compound; symmetry; method; result; experimental value
TiNbPdZn; P4mm; r2SCAN; "magnetisation 0.098 T; spin polarisation at Fermi level 29 %"; -
V4InC2S; P-6m2; r2SCAN; "magnetisation 0.031 T; spin polarisation at Fermi level 1 %"; -
lanthanum ruthenium telluride La5Ru2Te2; Cmce; r2SCAN+rVV10; "magnetisation 0.016 T; spin polarisation at Fermi level 2 %"; -
V-Ru-Ir compound V5Ru4Ir; P4/mmm; r2SCAN; "magnetisation 0.16 T; spin polarisation at Fermi level -4 %"; -
EuCu(SeO3)2; C2/c; r2SCAN+U; "magnetisation 0.47 T; spin polarisation at Fermi level 100 %"; -
CaTiV(PO4)3; Cc; r2SCAN+U; magnetisation 0.10 T; -
MnPdZnGa; F-43m; r2SCAN; "magnetisation 0.81 T; spin polarisation at Fermi level -19 %"; -
C10H10Cu3N4O12; P21/c; r2SCAN+rVV10; magnetisation 0.033 T; -
Ca-La-Sc-In compound CaLa2Sc2In5; P4/mbm; r2SCAN; "magnetisation 0.052 T; spin polarisation at Fermi level 3 %"; -
manganese indium aluminum fluoride MnInAlF6; P312; r2SCAN+U; magnetisation 0.40 T; -
Sc6FeGa2; P-62m; r2SCAN; "magnetisation 0.053 T; spin polarisation at Fermi level 40 %"; -
CsTiGeI6; C2; r2SCAN+U+rVV10; magnetisation 0.028 T; -
potassium chromium vanadium sulfide K2Cr2VS6; C2/m; r2SCAN; magnetisation 0.34 T; -
Sc-Ta-Mn compound Sc3TaMn8; P1; r2SCAN; "magnetisation 0.011 T; spin polarisation at Fermi level -5 %"; -
KNaGdTaO5; P4/nmm; r2SCAN; magnetisation 0.62 T; -
Li4CoSiO6; C2; r2SCAN+U; magnetisation 0.13 T; -
Co-Cu compound Co5Cu; Amm2; r2SCAN; "magnetisation 1.60 T; spin polarisation at Fermi level -61 %"; -
LiMn(HPO4)2; P21212; r2SCAN+U; magnetisation 0.33 T; -
Ti-Ni-Ga compound TiNiGa; P-6m2; r2SCAN; "magnetisation 0.25 T; spin polarisation at Fermi level 21 %"; -
Fe-Co compound Fe2Co; I4/mmm; r2SCAN; "magnetisation 2.51 T; spin polarisation at Fermi level -14 %"; Fe2Co (phase not stated): saturation magnetisation = 2.43 T (298 K, saturation induction, approximate composition)
TaMnNiPt; Pmmm; r2SCAN; "magnetisation 0.41 T; spin polarisation at Fermi level -85 %"; -
potassium europium palladium fluoride KEuPd2F8; I422; r2SCAN; "magnetisation 0.39 T; spin polarisation at Fermi level 99 %"; -
Ti-V-Ru compound TiV3Ru4; Pmmm; r2SCAN; "magnetisation 0.24 T; spin polarisation at Fermi level 70 %"; -
MnPu2N2Te2; C2/m; r2SCAN; "magnetisation 1.06 T; spin polarisation at Fermi level 100 %"; -